Crystal, Symmetry, Case, Functional, Remark, Result
La4IrPdTe2, P2/m, "neutral Pd-on-Te antisite (site 2 of 2), 32-atom cell", HSE06, -, N(E) within ~0.4 eV of EF 0.507 states/eV per atom
VPt2Se6, P-31m, "In substituting for Pt, 16.7% In", rVV10, -, N(E) within ~0.4 eV of EF 0.549 states/eV per atom; spin polarisation in the vicinity of the Fermi level 51.75 %; net μ_spin per cell 3.763 μ_B; highest spin magnetic moment among all atomic sites 1.387 μ_B
Mg2LaAg, "F-43m, cubic", -, SOGGA, -, N(E) within ~0.4 eV of EF 0.560 states/eV per atom
La2Zn4Ga3Sn, "P-4m2, tetragonal", "neutral boron interstitial, supercell size: 30 atoms", r2SCAN, -, N(E) within ~0.4 eV of EF 0.326 states/eV per atom
Cu2Sn, "P4/nmm, tetragonal", -, r2SCAN, doubtful, N(E) within ~0.4 eV of EF 0.305 states/eV per atom
Sc5Se4S, I4/m, "neutral Sc vacancy (next to 2 S and 4 Se), 30-atom cell", r2SCAN, "doubtful: the average over energy may be far from the value at the Fermi level itself, and can even change the other way", N(E) within ~0.4 eV of EF 0.505 states/eV per atom
YAg4Al8, "C2/m, monoclinic", "neutral aluminum vacancy defect (14-fold site), supercell size: 26 atoms", v2-sregTM, -, N(E) within ~0.4 eV of EF 0.284 states/eV per atom
PtPd8As2, "C2/m, monoclinic", -, LDA, -, N(E) within ~0.4 eV of EF 0.705 states/eV per atom
ScTaRuFe, F-43m, "Hf substituting for Ta, 1 in 8", r2SCAN, doubtful, N(E) within ~0.4 eV of EF 0.203 states/eV per atom
Y2Au2Zn3, "C2/m, monoclinic", -, r²SCAN+SOC, -, N(E) within ~0.4 eV of EF 0.515 states/eV per atom
W3Si5C8, "Cm, monoclinic", -, optB86b-vdW, -, N(E) within ~0.4 eV of EF 0.220 states/eV per atom
PtSn2, "P21/c, monoclinic", -, r2SCAN, -, N(E) within ~0.4 eV of EF 0.405 states/eV per atom